interstitial H atom near the interface of a GeO2 layer on Ge(001), 0.8 Å into the amorphous GeO2 from interface 1, bonded to 1 O at charge +1, bonded to 1 O at charge -1, Fermi level at the VBM of Ge, against H2 molecules | HSE06 (remark: one site in one model; the H stays a proton, with its electrons on the stack's own atoms; not checked against measurements) | defect formation energy in charge state 0: 0.84 eV
InGaZnO4 in the amorphous phase, Zn atom (neighbours O at 1.88, 1.88 and 1.89 Å; nearest metal Zn at 3.07 Å; 2.21 Å from the defect) at an O vacancy (charge +2; the missing O was bonded to 2 In and 2 Zn; nearest metals Zn at 2.2 Å, In at 2.3 Å, In at 2.4 Å, Zn at 2.5 Å and Zn at 3.4 Å) | r2SCAN ΔSCF (remark: not checked against measurements; a learned potential made the glass; without the cell's charged background, about 0.2 eV higher per unit of positive charge) | EB(Zn 2p) − ⟨EB(Zn 2p, defect-free film)⟩: 0.49 eV
two-atom system of uncharged Cr and Cu in free space, for the lowest-energy unrestricted determinant found | scalar-relativistic r2SCAN | net number of unpaired electrons at 2 Å: 5 | net number of unpaired electrons at 2.2 Å: 5
low quartz (SiO2), carbon–oxygen defect pair (C_Si–O_i), charge +1, spin 1/2, about C1 symmetry, nucleus: Si with 4 O at 1.61 to 1.62 Å, 3.75 Å from the atom with the most spin | DD-PBE0 on HSE06 geometries (remark: the isotropic part lacks core polarization) | isotropic hyperfine interaction with the ²⁹Si nucleus: -0.36 MHz | axial spin-dipolar term b of the ²⁹Si A-tensor (A∥ = a_iso + 2b): -0.29 MHz